## strontium calcium gallium oxide SrCaGa4O8 (space group No. 4)
r2SCAN meta-GGA results
electronic permittivity: 3.22
lowest optical vibration at Γ: 76 cm⁻¹
highest vibration at Γ, with the longitudinal shift: 795 cm⁻¹
mean frequency of the polar vibrations: 146 cm⁻¹

## barium cadmium arsenide Ba2Cd2As3 (space group No. 12)
r²SCAN+rVV10 results
net moment: 0.00 μB/atom

## iridium tantalum oxide IrTaO4 (space group No. 109)
r2SCAN meta-GGA results
theoretical least direct gap: 1.40 eV

## Nd2SiP (space group No. 63)
HSE06 hybrid DFT results
remark: 4f levels left out
theoretical band gap: 0.00 eV